α-cristobalite SiO2(101) with 4.9 single silanols per nm², band of the Si-O stretch of OH bonded to Si (mixed with the bend of OH bonded to Si; the lower in wavenumber of 2 such; 2 modes per cell) at the reacting site after the step O-H* + SiMe3(OEt) → O-SiMe2(OEt)* + CH4, 1.6 nm² cell by r2SCAN+rVV10 (remark: the product may have lower forms) => bond length averaged over the stretching bonds 1.625 Å, Cartesian force constant of the bonded pair projected onto the bond axis 26.7 eV/Å², contribution of the assigned motion to the band 62 %